Relaxed structures from a DFT study of Cu on Ga's site at the Ga core of the 30° Shockley partial in GaSb (F-43m)

They can include metastable forms and reference structures, such as a clean host or a free molecule. Learned potentials proposed many of the starting structures, and made any amorphous part.

The defect in the dipole's cell (CuGa287Sb288), relaxed in r2SCAN:
576
Lattice="23.1983 -21.2788 1.0439 21.9976 21.2788 -0.9209 0 0 17.3492" pbc="T T T"
Sb 13.515 10.188 -0.393
Ga 16.039 11.069 -0.257
Ga 31.079 11.058 -0.309
Sb 18.606 6.643 -0.2
Sb 26.133 6.622 -0.162
Ga 21.116 7.517 -0.165
Ga 28.63 7.499 -0.215
Sb 21.085 10.175 -0.184
Sb 28.595 10.152 -0.225
Ga 23.593 11.05 -0.175
Sb 16.06 13.739 -0.236
Ga 18.577 14.632 -0.171
Ga 26.091 14.589 -0.169
Sb 23.712 3.085 -0.076
Ga 18.674 3.987 -0.125
Ga 26.207 3.969 -0.099
Sb 23.59 13.708 -0.142
Sb 26.118 17.245 -0.092
Sb 18.638 17.301 -0.094
Ga 21.166 18.169 -0.047
Sb 14.019 -0.482 0.149
Ga 23.831 0.432 0.055
Ga 16.462 0.451 0.06
Ga 14.037 -3.146 0.305
Ga 29.064 -3.099 0.267
Sb 31.687 -7.503 0.432
Sb 34.22 -3.876 0.43
Ga 11.611 -6.833 0.503
Ga 34.203 -6.559 0.529
Sb 11.628 -4.218 0.508
Sb 9.08 -7.588 0.64
Ga 6.607 -3.132 0.769
Ga 36.746 -2.953 0.901
Sb 6.65 -0.454 0.931
Ga 4.214 0.483 1.04
Sb 44.554 -0.442 1.152
Ga 42.059 0.466 1.177
Sb 36.901 -0.296 1.295
Sb 4.568 3.123 1.301
Ga 7.123 3.991 1.372
Sb 7.181 6.652 1.477
Ga 37.347 4.048 1.61
Sb 37.362 6.688 1.677
Ga 9.717 7.504 1.69
Ga 12.255 11.106 1.749
Sb 12.362 3.046 1.83
Ga 32.371 7.553 1.807
Sb 32.345 10.194 1.832
Sb 34.863 3.188 1.853
Ga 14.868 3.979 1.948
Sb 14.812 6.64 1.86
Sb 29.893 6.628 1.944
Sb 17.308 10.188 1.924
Sb 10.368 -0.677 2.004
Ga 29.956 3.972 2.018
Sb 22.376 6.628 2.013
Ga 17.329 7.525 1.952
Ga 24.879 7.505 2.007
Sb 24.843 10.159 1.99
Ga 27.343 11.035 1.951
Ga 19.822 11.071 1.975
Sb 19.829 13.735 2.003
Sb 27.331 13.687 1.98
Ga 22.344 14.607 2.032
Sb 19.944 3.094 2.068
Sb 27.468 3.086 2.073
Ga 22.447 3.973 2.08
Sb 22.394 17.265 2.116
Ga 24.902 18.155 2.101
Sb 25.132 -0.454 2.215
Sb 32.515 -0.437 2.157
Ga 20.098 0.444 2.244
Ga 27.626 0.432 2.177
Ga 22.765 -17.262 2.344
Sb 17.611 -0.449 2.289
Ga 12.736 0.438 2.262
Sb 20.263 -18.156 2.378
Sb 22.839 -14.607 2.432
Ga 25.347 -13.723 2.441
Ga 22.83 -6.64 2.441
Sb 22.769 -3.986 2.372
Ga 17.754 -3.103 2.397
Ga 25.272 -3.106 2.377
Ga 17.852 -13.707 2.502
Sb 17.856 -11.057 2.527
Sb 25.37 -11.065 2.473
Ga 20.354 -10.176 2.476
Ga 27.884 -10.186 2.519
Sb 20.329 -7.522 2.458
Sb 27.874 -7.528 2.493
Ga 15.315 -6.665 2.538
Sb 15.273 -4.01 2.483
Sb 30.347 -3.983 2.48
Ga 32.854 -3.055 2.526
Ga 30.389 -6.641 2.574
Ga 10.338 -3.267 2.614
Sb 32.941 -11.094 2.683
Ga 12.854 -10.232 2.667
Sb 12.837 -7.587 2.695
Sb 35.473 -7.492 2.732
Ga 34.83 0.652 2.691
Ga 7.827 -6.718 2.826
Sb 7.841 -4.074 2.883
Ga 37.999 -6.621 2.96
Sb 38.049 -3.951 3.039
Ga 8.111 0.452 2.991
Ga 40.598 -3.099 3.137
Sb 3.032 -0.455 3.203
Ga 0.552 0.462 3.261
Sb 40.851 -0.443 3.355
Ga 38.365 0.409 3.453
Sb 8.434 3.068 3.526
Sb 38.538 3.092 3.756
Ga 11 3.886 3.921
Sb 10.996 6.577 3.891
Ga 36.117 7.552 3.862
Sb 13.515 10.186 3.945
Ga 33.644 4.157 3.996
Sb 33.597 6.767 3.99
Ga 13.515 7.506 4.002
Ga 31.098 11.047 4.026
Sb 18.599 6.636 4.137
Ga 28.641 7.513 4.117
Sb 21.083 10.177 4.147
Sb 28.601 10.164 4.11
Ga 16.035 11.076 4.078
Sb 16.051 13.747 4.102
Sb 16.153 3.092 4.161
Sb 31.22 3.086 4.171
Ga 18.668 3.978 4.215
Ga 26.21 3.968 4.237
Sb 26.145 6.624 4.173
Ga 21.11 7.517 4.171
Ga 23.593 11.054 4.159
Sb 23.599 13.713 4.189
Ga 18.575 14.613 4.179
Ga 26.105 14.596 4.164
Sb 26.154 17.256 4.238
Ga 31.274 0.405 4.333
Sb 23.717 3.089 4.26
Sb 18.628 17.273 4.269
Ga 21.15 18.16 4.299
Sb 28.803 -0.457 4.404
Sb 21.395 -0.448 4.399
Ga 16.295 0.447 4.428
Ga 23.882 0.437 4.378
Sb 23.997 -18.158 4.507
Ga 26.52 -17.26 4.521
Ga 21.509 -3.101 4.531
Sb 13.793 -0.477 4.543
Ga 19.02 -17.27 4.567
Sb 26.597 -14.604 4.613
Ga 21.585 -13.723 4.608
Sb 21.601 -11.065 4.642
Ga 24.106 -10.182 4.638
Sb 24.087 -7.526 4.62
Ga 26.597 -6.65 4.647
Ga 19.076 -6.645 4.629
Sb 19.018 -3.991 4.563
Sb 26.54 -3.995 4.57
Ga 14.01 -3.128 4.646
Ga 29.047 -3.102 4.611
Sb 19.087 -14.612 4.651
Ga 29.12 -13.724 4.679
Sb 29.157 -11.06 4.702
Ga 16.607 -10.184 4.707
Sb 16.583 -7.534 4.694
Sb 14.123 -11.092 4.805
Ga 31.682 -10.176 4.824
Sb 31.696 -7.5 4.768
Ga 11.549 -6.66 4.85
Sb 34.243 -3.874 4.763
Ga 34.216 -6.559 4.865
Sb 11.525 -3.987 4.861
Sb 9.074 -7.582 4.978
Ga 6.667 -3.145 5.098
Ga 36.814 -3.066 5.229
Sb 6.909 -0.478 5.204
Ga 34.885 0.695 5.197
Ga 4.406 0.454 5.324
Sb 44.493 -0.451 5.531
Ga 42.01 0.458 5.6
Sb 4.594 3.111 5.627
Sb 37.185 -0.454 5.682
Ga 7.138 3.981 5.69
Sb 7.192 6.645 5.802
Ga 37.347 4.057 5.939
Sb 37.368 6.694 6.011
Ga 9.723 7.501 6.02
Sb 34.878 3.194 6.097
Ga 12.254 11.104 6.086
Sb 12.323 3.026 6.186
Sb 14.799 6.622 6.202
Ga 32.362 7.564 6.195
Sb 32.344 10.202 6.192
Ga 14.848 3.955 6.293
Ga 29.948 3.979 6.317
Sb 22.377 6.632 6.347
Sb 29.886 6.635 6.284
Ga 17.319 7.514 6.287
Ga 24.881 7.504 6.339
Sb 17.305 10.177 6.256
Sb 24.841 10.159 6.325
Ga 27.342 11.031 6.29
Ga 19.823 11.055 6.313
Sb 19.839 13.715 6.341
Sb 27.324 13.682 6.324
Sb 32.742 -0.382 6.436
Sb 19.95 3.096 6.403
Sb 27.463 3.087 6.415
Ga 22.451 3.976 6.417
Ga 22.351 14.6 6.365
Sb 22.406 17.258 6.444
Ga 24.914 18.158 6.424
Ga 20.125 0.446 6.541
Sb 17.645 -0.453 6.56
Sb 25.097 -0.456 6.585
Ga 27.576 0.433 6.564
Sb 20.247 -18.161 6.725
Ga 22.754 -17.263 6.687
Sb 22.765 -3.988 6.716
Ga 17.756 -3.106 6.721
Ga 25.266 -3.108 6.718
Sb 22.828 -14.607 6.771
Ga 17.858 -13.707 6.834
Ga 25.338 -13.716 6.78
Sb 25.369 -11.059 6.81
Ga 20.353 -10.175 6.817
Sb 20.326 -7.522 6.802
Sb 27.885 -7.517 6.829
Ga 22.826 -6.642 6.783
Sb 15.276 -4.013 6.803
Sb 30.374 -3.96 6.81
Ga 12.569 0.42 6.762
Sb 17.857 -11.057 6.868
Ga 27.886 -10.178 6.859
Ga 15.321 -6.668 6.865
Ga 30.404 -6.624 6.907
Ga 32.889 -3.019 6.853
Sb 32.943 -11.098 7.019
Ga 12.853 -10.232 6.973
Sb 12.841 -7.59 6.963
Sb 35.469 -7.496 7.076
Ga 10.307 -3.265 7.139
Ga 7.82 -6.73 7.171
Ga 37.999 -6.643 7.321
Sb 7.816 -4.089 7.256
Sb 38.041 -3.98 7.422
Ga 40.584 -3.109 7.498
Sb 3.1 -0.45 7.467
Ga 0.623 0.46 7.544
Ga 7.937 0.477 7.493
Sb 10.29 -0.671 7.747
Sb 40.769 -0.448 7.775
Ga 38.281 0.476 7.944
Sb 8.394 3.089 7.882
Sb 38.515 3.134 8.105
Sb 10.985 6.582 8.233
Ga 36.117 7.554 8.202
Ga 10.977 3.897 8.27
Ga 33.653 3.998 8.323
Sb 33.632 6.656 8.32
Ga 13.509 7.505 8.34
Sb 13.515 10.183 8.282
Ga 16.041 11.057 8.416
Ga 31.08 11.057 8.369
Sb 16.068 13.719 8.441
Sb 16.171 3.09 8.496
Sb 31.183 3.116 8.499
Ga 18.673 3.989 8.549
Sb 18.604 6.644 8.473
Sb 26.134 6.624 8.514
Ga 21.115 7.518 8.509
Ga 28.631 7.5 8.461
Sb 21.083 10.175 8.489
Sb 28.594 10.153 8.45
Ga 23.592 11.05 8.498
Sb 23.589 13.707 8.531
Ga 18.59 14.6 8.513
Ga 26.09 14.589 8.504
Ga 31.413 0.473 8.584
Sb 23.713 3.088 8.6
Ga 26.209 3.971 8.577
Sb 26.116 17.245 8.581
Sb 18.656 17.257 8.599
Ga 21.178 18.156 8.632
Sb 28.917 -0.448 8.703
Ga 23.831 0.434 8.734
Ga 16.461 0.451 8.734
Sb 24.01 -18.159 8.835
Ga 26.53 -17.263 8.846
Sb 14.018 -0.483 8.824
Sb 21.341 -0.448 8.751
Ga 19.019 -17.271 8.92
Sb 26.601 -14.606 8.941
Sb 19.002 -3.987 8.903
Sb 26.553 -3.986 8.903
Ga 21.496 -3.101 8.87
Ga 29.065 -3.098 8.942
Sb 19.081 -14.613 8.992
Ga 21.581 -13.724 8.95
Ga 29.127 -13.735 9.009
Sb 21.603 -11.066 8.979
Sb 29.157 -11.068 9.037
Ga 16.596 -10.189 9.046
Ga 24.108 -10.181 8.977
Sb 16.568 -7.536 9.035
Sb 24.095 -7.524 8.956
Ga 19.061 -6.643 8.969
Ga 26.605 -6.643 8.982
Ga 14.036 -3.146 8.98
Sb 14.101 -11.074 9.145
Sb 31.69 -7.503 9.106
Sb 34.223 -3.879 9.109
Ga 31.68 -10.18 9.16
Ga 11.612 -6.835 9.181
Ga 34.208 -6.563 9.207
Sb 11.628 -4.22 9.184
Sb 9.08 -7.588 9.317
Ga 6.606 -3.133 9.442
Ga 36.773 -3.047 9.592
Sb 6.649 -0.454 9.602
Ga 4.213 0.482 9.709
Sb 44.601 -0.456 9.839
Ga 42.126 0.447 9.9
Sb 4.567 3.122 9.975
Ga 7.122 3.989 10.045
Sb 36.97 -0.414 10.099
Sb 7.18 6.65 10.151
Ga 37.33 4.032 10.326
Sb 37.364 6.674 10.354
Ga 9.716 7.501 10.364
Ga 12.254 11.1 10.423
Sb 12.361 3.045 10.504
Sb 34.845 3.196 10.522
Sb 14.811 6.639 10.535
Ga 32.373 7.551 10.491
Sb 32.347 10.192 10.511
Ga 14.867 3.979 10.623
Sb 29.894 6.63 10.622
Ga 17.329 7.523 10.628
Sb 17.308 10.183 10.603
Ga 27.342 11.036 10.626
Sb 10.365 -0.677 10.675
Sb 19.943 3.096 10.742
Ga 29.96 3.975 10.696
Sb 22.374 6.63 10.688
Ga 24.878 7.506 10.682
Sb 24.842 10.16 10.665
Ga 19.824 11.061 10.656
Sb 19.835 13.72 10.691
Sb 27.33 13.688 10.655
Ga 22.347 14.6 10.711
Sb 32.543 -0.437 10.832
Sb 27.472 3.086 10.751
Ga 22.446 3.975 10.755
Sb 22.397 17.257 10.798
Ga 24.905 18.153 10.778
Sb 25.136 -0.452 10.893
Ga 12.733 0.437 10.936
Ga 20.096 0.446 10.919
Ga 27.631 0.432 10.856
Ga 22.766 -17.266 11.021
Sb 22.769 -3.986 11.046
Sb 17.609 -0.448 10.964
Sb 20.266 -18.168 11.06
Sb 22.834 -14.61 11.106
Ga 25.344 -13.725 11.116
Sb 25.368 -11.067 11.148
Sb 20.329 -7.524 11.132
Ga 22.83 -6.64 11.115
Ga 17.753 -3.103 11.072
Ga 25.272 -3.105 11.051
Ga 17.854 -13.717 11.179
Sb 17.856 -11.065 11.202
Ga 20.352 -10.178 11.151
Ga 27.883 -10.187 11.193
Sb 27.875 -7.528 11.167
Ga 15.315 -6.665 11.214
Ga 30.39 -6.641 11.248
Sb 15.272 -4.01 11.158
Sb 30.351 -3.981 11.152
Ga 32.861 -3.06 11.211
Ga 10.336 -3.266 11.288
Sb 32.941 -11.098 11.357
Ga 12.857 -10.236 11.351
Sb 12.838 -7.59 11.375
Sb 35.474 -7.501 11.41
Ga 34.853 0.678 11.37
Ga 7.826 -6.718 11.501
Ga 38.009 -6.655 11.643
Sb 7.84 -4.074 11.558
Sb 38.066 -4 11.734
Ga 8.108 0.452 11.664
Ga 40.615 -3.123 11.821
Sb 3.054 -0.458 11.883
Ga 0.582 0.458 11.945
Sb 40.912 -0.472 12.059
Ga 38.431 0.342 12.229
Sb 8.432 3.068 12.2
Sb 38.547 3.047 12.441
Ga 10.999 3.885 12.596
Sb 10.995 6.576 12.566
Ga 36.131 7.527 12.55
Sb 13.515 10.184 12.622
Ga 33.654 4.146 12.689
Sb 33.605 6.756 12.673
Ga 13.515 7.505 12.677
Ga 31.097 11.047 12.703
Sb 16.152 3.093 12.836
Sb 18.598 6.636 12.814
Sb 26.144 6.625 12.848
Ga 21.11 7.515 12.849
Ga 28.64 7.514 12.795
Sb 21.084 10.173 12.828
Sb 28.6 10.165 12.785
Ga 16.036 11.069 12.76
Ga 23.593 11.053 12.837
Sb 16.052 13.737 12.792
Ga 26.106 14.595 12.841
Sb 23.717 3.089 12.934
Sb 31.224 3.087 12.852
Ga 18.666 3.978 12.891
Ga 26.211 3.969 12.912
Sb 23.6 13.711 12.868
Ga 18.574 14.608 12.862
Sb 26.154 17.255 12.916
Ga 31.299 0.407 13.011
Sb 18.626 17.268 12.963
Ga 21.148 18.155 12.978
Sb 28.822 -0.456 13.078
Sb 21.393 -0.448 13.073
Ga 16.292 0.447 13.103
Ga 23.881 0.437 13.052
Sb 24 -18.158 13.184
Ga 26.52 -17.26 13.196
Sb 19.017 -3.992 13.237
Sb 26.542 -3.994 13.242
Ga 21.508 -3.102 13.205
Sb 13.791 -0.477 13.218
Ga 19.021 -17.29 13.257
Sb 19.086 -14.627 13.329
Sb 26.596 -14.604 13.287
Ga 21.582 -13.728 13.285
Sb 21.599 -11.069 13.316
Ga 24.105 -10.184 13.313
Sb 24.087 -7.527 13.294
Ga 19.076 -6.647 13.303
Ga 26.598 -6.65 13.32
Ga 14.009 -3.127 13.321
Ga 29.051 -3.103 13.285
Ga 29.119 -13.725 13.353
Sb 29.155 -11.062 13.376
Ga 16.607 -10.189 13.381
Sb 16.583 -7.538 13.368
Sb 31.693 -7.505 13.442
Sb 34.238 -3.888 13.44
Sb 14.128 -11.11 13.487
Ga 31.679 -10.18 13.498
Ga 11.548 -6.658 13.525
Ga 34.211 -6.567 13.538
Sb 11.523 -3.986 13.535
Sb 9.073 -7.581 13.653
Ga 6.667 -3.145 13.775
Ga 36.798 -3.041 13.873
Sb 6.915 -0.478 13.883
Ga 34.952 0.657 13.906
Ga 4.415 0.454 14.006
Sb 44.525 -0.458 14.212
Ga 42.049 0.44 14.31
Sb 4.596 3.112 14.302
Ga 7.138 3.982 14.364
Sb 37.257 -0.495 14.459
Sb 7.192 6.646 14.476
Ga 37.391 3.987 14.66
Sb 37.386 6.647 14.699
Ga 9.724 7.503 14.695
Sb 34.901 3.163 14.785
Ga 12.254 11.106 14.761
Sb 12.322 3.027 14.861
Sb 14.799 6.623 14.878
Ga 32.366 7.559 14.873
Sb 17.306 10.177 14.937
Sb 32.345 10.198 14.867
Ga 14.848 3.956 14.968
Ga 29.95 3.979 14.997
Sb 22.378 6.629 15.023
Sb 29.887 6.634 14.959
Ga 17.319 7.513 14.966
Ga 24.881 7.504 15.014
Sb 24.841 10.158 15.001
Ga 27.341 11.031 14.966
Ga 19.823 11.057 14.993
Sb 19.838 13.718 15.023
Sb 27.325 13.682 15
Ga 22.35 14.601 15.044
Sb 32.764 -0.39 15.114
Sb 19.949 3.095 15.078
Sb 27.464 3.086 15.089
Ga 22.45 3.974 15.091
Sb 22.406 17.26 15.123
Ga 24.914 18.158 15.102
Sb 17.643 -0.454 15.234
Ga 20.123 0.444 15.215
Ga 27.581 0.431 15.234
Sb 25.099 -0.457 15.255
Sb 20.25 -18.164 15.418
Ga 22.749 -17.261 15.363
Sb 22.832 -14.606 15.447
Sb 22.765 -3.988 15.389
Ga 17.756 -3.108 15.395
Ga 25.267 -3.109 15.391
Ga 12.568 0.422 15.438
Ga 17.86 -13.713 15.511
Ga 25.34 -13.715 15.455
Sb 17.858 -11.061 15.541
Sb 25.37 -11.058 15.485
Ga 20.354 -10.178 15.491
Ga 27.886 -10.178 15.533
Sb 20.326 -7.524 15.476
Sb 27.884 -7.517 15.504
Ga 15.321 -6.669 15.538
Ga 22.827 -6.643 15.457
Sb 15.276 -4.014 15.477
Sb 30.372 -3.962 15.483
Ga 32.887 -3.028 15.53
Ga 12.854 -10.235 15.645
Sb 12.84 -7.592 15.636
Ga 30.403 -6.625 15.581
Sb 32.943 -11.097 15.693
Sb 35.467 -7.494 15.75
Ga 7.82 -6.729 15.846
Ga 10.306 -3.262 15.813
Sb 7.817 -4.088 15.932
Ga 37.99 -6.619 15.995
Sb 38.022 -3.952 16.097
Sb 3.106 -0.45 16.149
Ga 40.551 -3.042 16.153
Ga 0.629 0.461 16.229
Ga 7.939 0.479 16.171
Sb 10.29 -0.669 16.426
Sb 40.638 -0.362 16.393
Cu 38.248 0.483 16.615
Sb 8.395 3.092 16.558
Sb 38.549 3.009 16.834
Ga 10.978 3.899 16.946
Sb 10.986 6.585 16.908
Ga 36.12 7.546 16.869
Ga 33.665 3.98 17.002
Sb 33.637 6.644 16.994
Ga 13.51 7.509 17.015
Sb 16.171 3.09 17.171
Sb 31.188 3.113 17.175
Ga 31.413 0.469 17.25
Sb 21.34 -0.449 17.423
Sb 28.916 -0.449 17.373
Sb 24.011 -18.156 17.509
Ga 26.531 -17.262 17.521
Ga 21.496 -3.102 17.544
Ga 18.976 -17.255 17.595
Sb 26.603 -14.605 17.615
Ga 21.587 -13.719 17.626
Sb 24.096 -7.522 17.631
Ga 19.061 -6.644 17.642
Sb 19.002 -3.988 17.577
Sb 26.552 -3.986 17.578
Sb 19.09 -14.602 17.67
Ga 29.127 -13.734 17.683
Sb 21.607 -11.062 17.655
Sb 29.157 -11.067 17.711
Ga 16.595 -10.191 17.718
Ga 24.111 -10.178 17.652
Sb 16.567 -7.537 17.708
Ga 26.606 -6.642 17.656
Sb 14.101 -11.079 17.814
Ga 31.679 -10.18 17.834
